Computed values

| Crystal | Space group | System | Functional | Remark | Result |
|---|---|---|---|---|---|
| F in place of N in the a-HfO2 stack between TiN(001) electrodes | - | in the electrode's outer plane at interface 1, at a site bonded to 5 Ti, 8.6×10¹³ per cm² | LAK | one site in one model; only its sign was checked against measurements | shift in electron barrier height (positive if the EWF increases) -0.07 eV |
| solid Cr(C10H9)2 (C10H9 has SMILES Cc1cc2cccc[c-]2c1) | - | molecular crystal, space group P21/c, 2 formula units per primitive cell | rev-vdW-DF2 | - | density ρ 1.346 g/cm³; lattice parameter along the unique axis 7.695 Å; lowest zone-centre optical phonon wavenumber 35 cm^-1 |
| theta-Al2O3 | C2/m | Ga on Al's site next to interstitial H, charge +1, C1 symmetry, local vibrational mode: the highest of 3, mainly a stretch of O-H | RPBE at r2SCAN's lattice | rough, as the stretch pulls hard on its neighbours | ω_harm (100-site cell, 1 k-point) 1742 cm^-1 |
| (001)-oriented SnF4 surface | - | ligand transfer F* + Ga(CH3)3 → CH3* + GaF(CH3)2, which hands CH3 to a top Sn atom (originally bonded to 6 F), 1.65 nm² cell | rev-vdW-DF2//r2SCAN+rVV10 | not checked against measurements; its electronic state is in doubt | adsorption energy of the reactant in the initial state, negative when bound -0.45 eV |
| bare WC(0001), ending in W | - | ordered monolayer of the carboxylic acid C7H6O2 (R-COOH → RCOO* + ½ H2, R = phenyl), 3.9 molecules per nm², 2 per cell | r2SCAN+rVV10 on rev-vdW-DF2 geometries | this kind of calculation missed its lab check; such changes were mostly too negative; a carboxylate has bent over, and binds through its carbon too; a ring has leant over, and binds through its carbons | work function difference (coated minus uncoated) -1.63 eV |
| wurtzite aluminum nitride | P6_3mc, hexagonal | magnesium atom occupying an aluminum lattice site complexed with an oxygen atom occupying a nitrogen lattice site, charge +1, spin 1/2, about Cs symmetry, nucleus: O with 3 Al at 1.89 to 1.93 Å and 1 Mg at 2.02 Å, part of the defect, 3.36 Å from the atom with the most spin | HSE06 | - | ¹⁷O hyperfine coupling (Axx + Ayy + Azz)/3 1.11 MHz; uniaxial hyperfine constant b of the oxygen-17 nucleus (A∥ = a + 2b) -0.59 MHz; oxygen-17 quadrupole coupling constant (QCC) 1.80 MHz; asymmetry parameter of the electric-field-gradient (EFG) tensor 0.07; atomic spin population (Voronoi partitioning) 0.002 electrons; PAW-sphere p spin population of the atom 0.002 electrons |
| dissociation of TiBr4* into TiBr3* and Br* on the Al-terminated Al3Ti(110) surface precovered with 17.1 Al atoms/nm² | - | 1.4 nm² cell | rev-vdW-DF2 | this method missed its lab check on clean surfaces' barriers; DFT didn't follow the whole path | ETS − EIS, with the adsorbed reactant as initial state 0.05 eV; transition-state energy relative to the gas-phase reactant -0.63 eV |
| V_Ge near the SiO2/Si0.5Ge0.5(001) interface with Si0.5Ge0.5 coherently strained to Si | - | 9.0 Å into the Si0.5Ge0.5 from interface 2, at a site bonded to 2 Ge + 2 Si, Fermi level at the VBM of Si0.5Ge0.5, against Ge | HISS | one site in one model; a nearby site is lower; a lower state of another sort isn't counted; not checked against measurements | formation energy, charge state 0 4.04 eV |
| Ge(100) (2×1) surface with two H per dimer, one on each dimer atom | - | reaction Ge-H* + TiCl4 → Ge-Cl* + TiHCl3 (ligand's swap with surface hydrogen), 1.28 nm² cell | transition-state theory on HSE06-D3(BJ)//r2SCAN+rVV10 | not checked against measurements; the products lie above the transition state | log10 of the surface reaction rate constant in s⁻¹, starting from the adsorbed state, at 300 °C 2.9; log10 of the surface reaction rate constant in s⁻¹, starting from the adsorbed state, at 400 °C 4.3 |
| the aqueous cleavage of the Si-C bond of Si(OH)2F-CH3 (a cluster model of a low-k organosilicate) by NH2O⁻ | - | 3 further explicit waters, etchant at 1 mol/L, associative path | ωB97M-V/C-PCM//B3LYP-D4 | this method missed its lab check; the change with temperature is unreliable; B3LYP-D4 and ωB97M-V disagree, so the saddle may be misplaced | lg(k/s⁻¹) per bond from Eyring theory at 80 °C and c(etchant) = 1 mol/L -9.7 |
| amorphous In-Zn oxide (In:Zn = 1:3) | - | O atom (bonded to 2 In and 2 Zn; 3.41 Å from the defect) at an O vacancy (charge +2; the missing O was bonded to 1 In and 3 Zn; nearest metals Zn at 2.1 Å, Zn at 2.1 Å, In at 2.5 Å, Zn at 2.8 Å and In at 3.3 Å) | LAK on r2SCAN geometries | such values missed their lab check; a learned potential made the glass | ¹⁷O C_Q 2.44 MHz |
| a free-standing (001) film of 6 cation layers cut from monoclinic (P21/c) ZrO2 | - | 2×1 cell, bare, doped with 1 Ti for Zr per 54 Å² cell, dopants in the second cation layer | r2SCAN on r2SCAN+rVV10 geometries | not checked against measurements | solution energy relative to rutile TiO2 and monoclinic ZrO2 0.024 eV per Ti; change in vacuum-level discontinuity on dopant incorporation (surface near the dopants minus remote surface) 0.03 eV |